Simulation summary

[LDA] ScGeSbTe4 (Cmme), ε_biax = +1.6% in the (001) plane, all other strains zero: energy relative to the unstrained cell = 5.261 meV/atom, mean in-plane stress, positive in tension = 1.667 GPa
[PBEsol] WTeMo2O12 (P4), -1.5% (100) biaxial strain: energy relative to the unstrained cell = 5.904 meV/atom, mean in-plane stress, positive in tension = -4.918 GPa
[PBE] HfSiO4 (R-3m), -1.5% biaxial strain in the (0001) plane: energy relative to the unstrained cell = 4.651 meV/atom, mean in-plane stress, positive in tension = -2.024 GPa
[PET-OMat-S (machine-learned potential)] Ru9Rh (P-6m2), -2.4% biaxial strain in the (0001) plane: energy relative to the unstrained cell = 32.92 meV/atom, mean in-plane stress, positive in tension = -17.24 GPa